{"compound": "EI fragmentation CoBr(CO) + e⁻ → [CO]⁺ + CoBr + 2e⁻ (gas phase)", "method": "PBE0-D3(BJ)//ωB97X-D3(BJ)", "remark": "not checked against measurements; the double hybrid and the other functionals disagree", "thermochemical threshold energy at 0 K [eV]": 15.87}
{"compound": "the gas-phase dissociative ionization e⁻ + BF(OH)2 → BF(OH) + OH⁺ + 2 e⁻", "method": "ωB97M-V//ωB97X-D3(BJ)", "remark": "not checked against measurements", "thermochemical threshold energy at 0 K [eV]": 19.36}
{"compound": "gas-phase ion-pair formation e⁻ + WF5(OtBu) → WF4(OtBu)⁺ (as loosely held pieces) + F⁻ + e⁻", "method": "r2SCAN-D4//ωB97X-D3(BJ)", "remark": "not checked against measurements", "thermochemical threshold energy at 0 K [eV]": 8.81}
{"compound": "gas-phase dissociative ionization e⁻ + GeH2Et → GeH2⁺ (as loosely held pieces) + C2H5 + 2 e⁻", "method": "B2GP-PLYP-D3(BJ)//ωB97X-D3(BJ)", "remark": "not checked against measurements", "thermochemical threshold energy at 0 K [eV]": 10.77}
{"compound": "dissociative electron attachment to gas-phase NClBr2 giving NClBr⁻ (a weakly bound complex of fragments) + Br", "method": "ωB97M-V//ωB97X-D3(BJ)", "remark": "not checked against measurements", "thermochemical threshold energy at 0 K [eV]": -1.25}
{"compound": "the gas-phase dissociative electron attachment e⁻ + CFCl → CCl⁻ + F", "method": "B2GP-PLYP-D3(BJ)//ωB97X-D3(BJ)", "remark": "not checked against measurements", "thermochemical threshold energy at 0 K [eV]": 3.66}
{"compound": "gas-phase dissociative ionization e⁻ + NiCpF → NiCp⁺ + F + 2 e⁻", "method": "PBE0-D3(BJ)//ωB97X-D3(BJ)", "remark": "not checked against measurements", "thermochemical threshold energy at 0 K [eV]": 11.93}
{"compound": "ionizing collision of an electron with a free ZrCl3Br molecule producing ZrCl3 + Br⁺ + 2e", "method": "r2SCAN-D4//ωB97X-D3(BJ)", "remark": "not checked against measurements", "thermochemical threshold energy at 0 K [eV]": 16.11}
{"compound": "gas-phase DEA reaction GaF2Cl + e⁻ → GaFCl⁻ + F", "method": "B2GP-PLYP-D3(BJ)//ωB97X-D3(BJ)", "remark": "not checked against measurements", "thermochemical threshold energy at 0 K [eV]": 2.21}
{"compound": "gas-phase dissociative electron attachment e⁻ + AlMe2(nPr) → AlMe2⁻ + nPr", "method": "r2SCAN-D4//ωB97X-D3(BJ)", "remark": "not checked against measurements", "thermochemical threshold energy at 0 K [eV]": 2.30}
{"compound": "gas-phase electron-impact dissociative ionization e + Sr(OH)2 → Sr(OH)⁺ + OH + 2e", "method": "PBE0-D3(BJ)//ωB97X-D3(BJ)", "remark": "not checked against measurements", "thermochemical threshold energy at 0 K [eV]": 9.36}
{"compound": "dipolar dissociation (DD) channel e⁻ + ZrOF2 → F⁻ + [ZrOF]⁺ + e⁻ (gas phase)", "method": "PBE0-D3(BJ)//ωB97X-D3(BJ)", "remark": "not checked against measurements", "thermochemical threshold energy at 0 K [eV]": 10.34}
{"compound": "gas-phase dissociative electron attachment e⁻ + SnMe3(O2CH) → SnMe2(O2CH) + CH3⁻", "method": "PBE0-D3(BJ)//ωB97X-D3(BJ)", "remark": "not checked against measurements", "thermochemical threshold energy at 0 K [eV]": 2.96}
{"compound": "gas-phase ion-pair formation e⁻ + NHMe → CH3⁺ + NH⁻ + e⁻", "system": "parent molecule: methylaminyl radical", "method": "CCSD(T)//ωB97X-D3(BJ)", "remark": "not checked against measurements", "thermochemical threshold energy at 0 K [eV]": 12.75}
{"compound": "reaction ZnCl(O2CH)(g) + e⁻ → ZnCl(g) + O2CH⁻(g)", "method": "PBE0-D3(BJ)//ωB97X-D3(BJ)", "remark": "not checked against measurements", "thermochemical threshold energy at 0 K [eV]": 0.86}
{"compound": "gas-phase ion-pair formation e⁻ + ZnMePh → ZnMe⁺ + Ph⁻ + e⁻", "method": "PBE0-D3(BJ)//ωB97X-D3(BJ)", "remark": "not checked against measurements", "thermochemical threshold energy at 0 K [eV]": 9.79}
{"compound": "gas-phase dissociative ionization e⁻ + Hf(iPr)(OMe)3 → Hf(OMe)3⁺ + iPr + 2 e⁻", "method": "PBE0-D3(BJ)//ωB97X-D3(BJ)", "remark": "not checked against measurements", "thermochemical threshold energy at 0 K [eV]": 8.79}
{"compound": "F⁻ + CH2FCH2⁺ (rearranged) ion-pair channel of gas-phase CH2FCH2F under electron impact", "system": "parent molecule: 1,2-difluoroethane", "method": "PBE0-D3(BJ)//ωB97X-D3(BJ)", "remark": "not checked against measurements", "thermochemical threshold energy at 0 K [eV]": 9.15}
{"compound": "electron-induced ion-pair dissociation of gaseous Si2HCl5 into SiHCl2⁺ and SiCl3⁻", "system": "parent molecule: pentachlorodisilane", "method": "ωB97M-V//ωB97X-D3(BJ)", "remark": "not checked against measurements", "thermochemical threshold energy at 0 K [eV]": 7.98}
{"compound": "the gas-phase dissociative ionization e⁻ + SiMe2(OSiMe3)2 → (CH3)3SiOSi(CH3)2OSi(CH2)(CH3)2 + H⁺ + 2 e⁻", "system": "parent molecule: octamethyltrisiloxane", "method": "ωB97M-V//ωB97X-D3(BJ)", "remark": "not checked against measurements", "thermochemical threshold energy at 0 K [eV]": 17.76}
{"compound": "gas-phase electron-impact dissociative ionization e + ZnCl(NH2) → ZnCl⁺ + NH2 + 2e", "method": "PBE0-D3(BJ)//ωB97X-D3(BJ)", "remark": "not checked against measurements", "thermochemical threshold energy at 0 K [eV]": 12.33}
{"compound": "the gas-phase dissociative ionization e⁻ + TaCl5(PH3) → TaCl5 + PH3⁺ + 2 e⁻", "method": "B2GP-PLYP-D3(BJ)//ωB97X-D3(BJ)", "remark": "not checked against measurements", "thermochemical threshold energy at 0 K [eV]": 10.45}
{"compound": "reaction SnCl3(NiPr2)(g) + e⁻ → SnCl3(g) + NiPr2⁻(g)", "method": "ωB97M-V//ωB97X-D3(BJ)", "remark": "not checked against measurements", "thermochemical threshold energy at 0 K [eV]": 1.81}
{"compound": "gas-phase ion-pair formation e⁻ + ZnMe(OSiMe3) → Zn(OSiMe3)⁺ (rearranged) + CH3⁻ + e⁻", "method": "B2GP-PLYP-D3(BJ)//ωB97X-D3(BJ)", "remark": "not checked against measurements", "thermochemical threshold energy at 0 K [eV]": 9.29}